## ScNbC2(11-20) slab (P63/mmc, no. 194), 4.8 Å slab
BLYP results
E_vac − E_F: 2.79 eV

## Ca6Mg5Al(100) slab (Immm, no. 71), 8.2 Å slab
DFT-HSE06 results
E_vac − E_F: 3.17 eV

## InSnBi (I4mm), (100) surface, 7.2 Å film
DFT-HSE06 results
E_vac − E_F: 3.82 eV

## CaFeNiAs2(100) slab (I-4m2, no. 119), 6.0 Å slab
HSEsol results
remark: not the ground state; doubtful
E_vac − E_F: 3.96 eV

## Rh4Ni5, slab cut parallel to the (100) plane, t_film ≈ 8 Å, surface ∥ parent {110}_cubic, outermost Ni → Co
DFT-PBEsol results
E_vac − E_F: 4.45 eV

## WPd4(10-11) slab (R-3m, no. 166), 7.1 Å slab
WC results
E_vac − E_F: 4.76 eV

## Ag5Se(10-10) slab (P-62m, no. 189), 17.5 Å slab
HISS results
E_vac − E_F: 5.15 eV

## CaRuCuSi2(100) slab (I-4m2, no. 119), 11.9 Å slab
DFT (LDA) results
E_vac − E_F: 4.21 eV

## RuIrO4(110) slab (I41md, no. 109), 6.7 Å slab
r²SCAN+rVV10 results
E_vac − E_F: 5.89 eV

## WO2(110) slab (Fm-3m, no. 225), 6.9 Å slab
DFT-PBEsol results
E_vac − E_F: 4.01 eV
experimental value: WO2 (P21/c): work function = 4.95 eV

## Mg5TiIr6(001) slab (Immm, no. 71), 13.0 Å slab
r²SCAN+D3(BJ) results
E_vac − E_F: 4.18 eV

## Y2ScGaN4(010) slab (C2/m, no. 12), 4.9 Å slab
DFT-HSE06 results
remark: doubtful: the run may have ended in a false, metastable or unconverged electronic or spin state
E_vac − E_F: 3.74 eV